DFT results

r2SCAN+rVV10 predicts that a c-HfO2 (111) slab in vacuum (Fm-3m, 5 cation layers) (at +1.5% biaxial strain, bare, held to its symmetry) (remark: not checked against measurements; keeps its phase only while its symmetry is held) has an effective coordination number (ECoN) of cation layer 1, counted from the surface (average of the two surfaces) of 6.9, an effective coordination number (ECoN) of cation layer 2, counted from the surface (average of the two surfaces) of 7.9 and an effective coordination number (ECoN) of cation layer 3, counted from the surface (average of the two surfaces) of 8.0.